First-principles data

Zr3Zn4 (#139) by DFT (r2SCAN) -> nearest neighbours (Zn–Zn) 2.62 Å, nearest neighbours (Zr–Zn) 2.92 Å
Sc2ZrPtO (#123) by DFT (r2SCAN) -> electrons per atom (filled shells, O 2p) 4.9, band centre from the Fermi level (filled shells, O 2p) -7.38 eV
tetragonal CsN3 (#140) by DFT (r2SCAN) -> energy above hull 0.0 meV/atom, cohesive energy 3.95 eV/atom, density 3.32 g/cm³; vs expt.: density = 3.5 g/cm³ (approximate)
C10H18O4S2 (#14) by r2SCAN+rVV10 shifted to the HSE06 gap -> refractive index at 589 nm (at 10° from c) 1.61, refractive index at 589 nm (along b) 1.65, refractive index at 589 nm (at 38° from a) 1.72